DFT results

| Crystal | System | Functional | Remark | Result |
|---|---|---|---|---|
| solid Cr(tBu-dad)2 | molecular crystal, space group P-1, 4 formula units per primitive cell | r²SCAN+rVV10//rev-vdW-DF2 | the same calculation in rev-vdW-DF2 missed its lab check on differences between like compounds | vibrationless sublimation energy Δ_subE at 0 K 132.4 kJ/mol; Δ_subH at 298 K (approximated by static Δ_subE − 2RT) 127.5 kJ/mol |
| solid Ni(C14H14) (C14H14 has SMILES C(=CCc1cc[cH-]c1)Cc1cc[cH-]c1) | molecular crystal, space group P21/c, 8 formula units per primitive cell | r²SCAN+rVV10//rev-vdW-DF2 | the same calculation in rev-vdW-DF2 missed its lab check on differences between like compounds | vibrationless sublimation energy Δ_subE at 0 K 107.0 kJ/mol; Δ_subH at 298 K (approximated by static Δ_subE − 2RT) 102.0 kJ/mol |
| solid C12H28GeN2O2Se (SMILES CC1(C)C[N+](C)(C)[Ge-]2([Se-])([O]1)[O]C(C)(C)C[N+]2(C)C) | molecular crystal, space group P21/c, 4 formula units per primitive cell | rev-vdW-DF2 | this method missed its lab check on differences between like compounds; this functional's sublimation energies depend on the pseudopotentials | vibrationless sublimation energy Δ_subE at 0 K 121.0 kJ/mol; Δ_subH at 298 K (approximated by static Δ_subE − 2RT) 116.1 kJ/mol; static sublimation energy without molecular relaxation 124.3 kJ/mol; intramolecular energy change on going from the crystal conformation to the relaxed gas-phase conformation -3.3 kJ/mol |
| solid Fe(C14H14O2) (C14H14O2 has SMILES c1cc2[c-](c1)COCc1ccc[c-]1COC2) | molecular crystal, space group P21/c, 8 formula units per primitive cell | PBE0-D4//rev-vdW-DF2 | the same calculation in rev-vdW-DF2 missed its lab check on differences between like compounds | vibrationless sublimation energy Δ_subE at 0 K 95.3 kJ/mol; Δ_subH at 298 K (approximated by static Δ_subE − 2RT) 90.3 kJ/mol; ΔE_disp (D4 part of the static sublimation energy) 103.0 kJ/mol |
| solid Sm(C4H14NSi2)3(thf)2 (C4H14NSi2 has SMILES C[SiH](C)[N-][SiH](C)C) | molecular crystal, space group P21/c, 4 formula units per primitive cell | PBE0-D4//rev-vdW-DF2 | the same calculation in rev-vdW-DF2 missed its lab check on differences between like compounds | vibrationless sublimation energy Δ_subE at 0 K 146.8 kJ/mol; Δ_subH at 298 K (approximated by static Δ_subE − 2RT) 141.8 kJ/mol; ΔE_disp (D4 part of the static sublimation energy) 168.4 kJ/mol |
| solid Cr(C15H22)(CO)3 (C15H22 has SMILES Cc1ccc2c(c1)C(C)(C)CCCC2C) | molecular crystal, space group P212121, 4 formula units per primitive cell | rev-vdW-DF2 | this method missed its lab check on differences between like compounds; this functional's sublimation energies depend on the pseudopotentials | vibrationless sublimation energy Δ_subE at 0 K 125.9 kJ/mol; Δ_subH at 298 K (approximated by static Δ_subE − 2RT) 121.0 kJ/mol; static sublimation energy without molecular relaxation 129.5 kJ/mol; intramolecular energy change on going from the crystal conformation to the relaxed gas-phase conformation -3.6 kJ/mol |
| solid Cr(C13H15)2 (C13H15 has SMILES CC(C)(C)[c-]1ccc2ccccc21) | molecular crystal, space group P21/c, 2 formula units per primitive cell | r²SCAN-D4//rev-vdW-DF2 | the same calculation in rev-vdW-DF2 missed its lab check on differences between like compounds | vibrationless sublimation energy Δ_subE at 0 K 130.7 kJ/mol; Δ_subH at 298 K 126.8 kJ/mol; ΔE_disp (D4 part of the static sublimation energy) 89.5 kJ/mol |
| sublimation Ga2(C4H7O3)2(Me)4(s) → Ga2(C4H7O3)2(Me)4(g) (C4H7O3 has SMILES COC(=O)C(C)[O-]) | molecular crystal, space group P21, 2 formula units per primitive cell | r²SCAN+rVV10//rev-vdW-DF2 | the same calculation in rev-vdW-DF2 missed its lab check on differences between like compounds | vibrationless sublimation energy Δ_subE at 0 K 127.1 kJ/mol; Δ_subH at 298 K 122.4 kJ/mol |